First-principles data

compound; symmetry; functional; result
Ca2Mg17; R-3m; DFT (r2SCAN); "interband ε2 (0.5 eV) 118; interband ε2 (0.75 eV) 62; interband ε2 (1 eV) 56; interband ε2 (1.25 eV) 47; interband ε2 (1.5 eV) 31; interband ε2 (2 eV) 14"
Y-Ru-Rh compound Y2RuRh; Fm-3m, #225; DFT (r2SCAN); "interband ε2 (3 eV) 9.3; interband ε2 (5 eV) 9.8"
barium cadmium arsenide (Ba3Cd2As4); C2/m, #12; r2SCAN+rVV10; "interband ε2 (0.5 eV) 0.91; interband ε2 (0.75 eV) 0.77; interband ε2 (1 eV) 1.4; interband ε2 (1.25 eV) 1.5; interband ε2 (1.5 eV) 1.6; interband ε2 (2 eV) 4.9"
Ca2ScHfAs4; P2/m; DFT (r2SCAN); "interband ε2 (3 eV) 5.4; interband ε2 (5 eV) 10"
Ag2BiSbSe4; I-4m2; DFT (r2SCAN); "interband ε2 (0.5 eV) 40; interband ε2 (0.75 eV) 39; interband ε2 (1 eV) 35; interband ε2 (1.25 eV) 24; interband ε2 (1.5 eV) 22; interband ε2 (2 eV) 20"
Nb-Pd-Zn compound NbPd6Zn; P4/mmm, #123; DFT (r2SCAN); "interband ε2 (0.5 eV) 18; interband ε2 (0.75 eV) 22; interband ε2 (1 eV) 39; interband ε2 (1.25 eV) 45; interband ε2 (1.5 eV) 42; interband ε2 (2 eV) 39"
Ni-Cu compound Ni3Cu2; R-3m, #166; DFT (r2SCAN); "interband ε2 (0.5 eV) 114; interband ε2 (0.75 eV) 62; interband ε2 (1 eV) 44; interband ε2 (1.25 eV) 34; interband ε2 (1.5 eV) 25; interband ε2 (2 eV) 18"
Ti3Al (trititanium aluminide); I4/mmm, #139; DFT (r2SCAN); "interband ε2 (0.5 eV) 61; interband ε2 (0.75 eV) 51; interband ε2 (1 eV) 41; interband ε2 (1.25 eV) 35; interband ε2 (1.5 eV) 29; interband ε2 (2 eV) 26"
yttrium nickel antimonide (Y5Ni2Sb); I4/mcm, #140; DFT (r2SCAN); "interband ε2 (0.5 eV) 73; interband ε2 (0.75 eV) 45; interband ε2 (1 eV) 33; interband ε2 (1.25 eV) 27; interband ε2 (1.5 eV) 20; interband ε2 (2 eV) 16"
Mn-Ir compound MnIr3; I4/mmm, #139; DFT (r2SCAN); "interband ε2 (0.5 eV) 182; interband ε2 (0.75 eV) 106; interband ε2 (1 eV) 67; interband ε2 (1.25 eV) 51; interband ε2 (1.5 eV) 49; interband ε2 (2 eV) 39"
Ca-La-Au compound Ca2LaAu2; P2_1/m, #11; DFT (r2SCAN); "interband ε2 (0.5 eV) 61; interband ε2 (0.75 eV) 35; interband ε2 (1 eV) 30; interband ε2 (1.25 eV) 28; interband ε2 (1.5 eV) 22; interband ε2 (2 eV) 11"
lanthanum iridium silicide (La3Ir2Si4); C2/m, #12; DFT (r2SCAN); "interband ε2 (0.5 eV) 55; interband ε2 (0.75 eV) 33; interband ε2 (1 eV) 25; interband ε2 (1.25 eV) 21; interband ε2 (1.5 eV) 18; interband ε2 (2 eV) 12"
ScMnCu4In2; P4/mmm; DFT (r2SCAN); "interband ε2 (0.5 eV) 31; interband ε2 (0.75 eV) 26; interband ε2 (1 eV) 25; interband ε2 (1.25 eV) 30; interband ε2 (1.5 eV) 31; interband ε2 (2 eV) 13"
zirconium platinum silicide (ZrPtSi); Pnma, #62; DFT (r2SCAN); "interband ε2 (0.5 eV) 26; interband ε2 (0.75 eV) 21; interband ε2 (1 eV) 23; interband ε2 (1.25 eV) 30; interband ε2 (1.5 eV) 28; interband ε2 (2 eV) 24"
ScTiIr; Pnma; DFT (r2SCAN); "interband ε2 (3 eV) 17; interband ε2 (5 eV) 11"
Sr-Y-Al compound SrYAl4; F-43m, #216; DFT (r2SCAN); "interband ε2 (3 eV) 14; interband ε2 (5 eV) 5.8"
CaPtAs; I41md; DFT (r2SCAN); "interband ε2 (0.5 eV) 48; interband ε2 (0.75 eV) 23; interband ε2 (1 eV) 19; interband ε2 (1.25 eV) 25; interband ε2 (1.5 eV) 20; interband ε2 (2 eV) 11"
Zr-Ag-Al compound Zr2Ag2Al; Cmmm, #65; DFT (r2SCAN); "interband ε2 (3 eV) 13; interband ε2 (5 eV) 7.3"
Mg-Ag-Au compound Mg3Ag3Au2; Pmmm, #47; DFT (r2SCAN); "interband ε2 (3 eV) 4.2; interband ε2 (5 eV) 3.6"
erbium nickel silicide (Er3NiSi3); C2/m, #12; DFT (r2SCAN); "interband ε2 (0.5 eV) 46; interband ε2 (0.75 eV) 47; interband ε2 (1 eV) 27; interband ε2 (1.25 eV) 16; interband ε2 (1.5 eV) 14; interband ε2 (2 eV) 13"
LiMgPdSn-type MnFeCoSi; -; DFT (r2SCAN); "interband ε2 (0.5 eV) 28; interband ε2 (0.75 eV) 14; interband ε2 (1 eV) 6.0; interband ε2 (1.25 eV) 24; interband ε2 (1.5 eV) 26; interband ε2 (2 eV) 23"
Zr-Fe-Pd compound ZrFe4Pd; F-43m, #216; DFT (r2SCAN); "interband ε2 (0.5 eV) 50; interband ε2 (0.75 eV) 56; interband ε2 (1 eV) 57; interband ε2 (1.25 eV) 45; interband ε2 (1.5 eV) 41; interband ε2 (2 eV) 27"
AgIn2Te4; I-4; r2SCAN+rVV10; "interband ε2 (0.5 eV) 10; interband ε2 (0.75 eV) 9.7; interband ε2 (1 eV) 4.6; interband ε2 (1.25 eV) 2.0; interband ε2 (1.5 eV) 1.4; interband ε2 (2 eV) 1.4"
Y-Sc-In compound YSc2In; I-4m2, #119; DFT (r2SCAN); "interband ε2 (3 eV) 9.7; interband ε2 (5 eV) 8.0"
Zr4AuC2P; P-6m2; DFT (r2SCAN); "interband ε2 (0.5 eV) 38; interband ε2 (0.75 eV) 39; interband ε2 (1 eV) 53; interband ε2 (1.25 eV) 38; interband ε2 (1.5 eV) 17; interband ε2 (2 eV) 6.8"
WNi12Sn3; P4/mmm; DFT (r2SCAN); "interband ε2 (3 eV) 13; interband ε2 (5 eV) 9.0"
Ca3LaIr; C2/m; DFT (r2SCAN); "interband ε2 (3 eV) 7.5; interband ε2 (5 eV) 4.6"
Ca-Mg-Zn compound Ca2MgZn2; C2/c, #15; DFT (r2SCAN); "interband ε2 (0.5 eV) 113; interband ε2 (0.75 eV) 69; interband ε2 (1 eV) 40; interband ε2 (1.25 eV) 24; interband ε2 (1.5 eV) 15; interband ε2 (2 eV) 6.8"
BiSc6Se2S3; C2/m, #12; DFT (r2SCAN); "interband ε2 (0.5 eV) 58; interband ε2 (0.75 eV) 24; interband ε2 (1 eV) 11; interband ε2 (1.25 eV) 12; interband ε2 (1.5 eV) 16; interband ε2 (2 eV) 9.5"
platinum tin germanide (Pt3Sn2Ge2); C2/m, #12; DFT (r2SCAN); "interband ε2 (3 eV) 12; interband ε2 (5 eV) 7.9"
Mg-Pd-Al compound Mg3Pd2Al7; R-3m, #166; DFT (r2SCAN); "interband ε2 (0.5 eV) 137; interband ε2 (0.75 eV) 75; interband ε2 (1 eV) 42; interband ε2 (1.25 eV) 31; interband ε2 (1.5 eV) 32; interband ε2 (2 eV) 27"
Zr2CuSi2; C2/m; DFT (r2SCAN); "interband ε2 (3 eV) 14; interband ε2 (5 eV) 11"